a learned potential (on structures that it relaxed and DFT didn't) run on MgSi23 [Pm-3n], ion: H, by: interstitial, directions: 1 finished: MLIP migration barrier of interstitial H along the lowest-energy path = 0.93 eV